Simulation summary

We ran LAK on r2SCAN geometries on AlP (F-43m) with Ge on 1.56% of the P sites (3.8×10²⁰ cm⁻³) (periodic array of neutral dopants, at the undoped r2SCAN lattice, site symmetry 3m, no spin-orbit coupling) (remark: not checked against measurements; another form is close in energy, and other methods may prefer it; the valence band edge is ill-defined) and found that its shift on doping of the fourth-lowest level into which the valence band edge splits (majority spin) is 0.234 eV and its spectral weight of the fourth-lowest level into which the valence band edge splits (majority spin) is 29 %.